Computed values

When TiAlNb$_{2}$C$_{4}$ (C2/m) is calculated with r²SCAN+SOC, the average volume per atom is 11 Å3/atom.
We ran GGA-PBEsol on PbCd2SeTe2 (Cm) and found that its average volume per atom is 35 Å3/atom.